Calculated properties

## RbLiS in P4/nmm, (100) surface, 10.9 Å film
PBE results
remark: doubtful: it includes the strain energy of another functional's geometry
surface energy σ: 0.41 J/m^2